According to r2SCAN, harmonic, Ni<sub>7</sub>PdSn<sub>8</sub> in P-1 has a maximum phonon frequency (r2SCAN) of 266 1/cm, a softest cell-doubling zone-boundary phonon in r2SCAN (imaginary frequencies given as negative) of 39 1/cm and a ratio of the upper to the lower edge of the first phononic band gap (r2SCAN, 1 if gapless) of 1.00. According to derived from Berry phases for the Born charges (r2SCAN+U), ZnV2O4 in I41/a has a max. principal BEC of V of 4.80 e. According to r2SCAN+rVV10, ScIn<sub>2</sub>Se<sub>4</sub> in R-3m has a shear elastic modulus of 8 GPa and a Young's modulus of 22 GPa. According to r2SCAN, the (101) surface of HfZrC in Imma has a surface energy of 2.37 J/m2.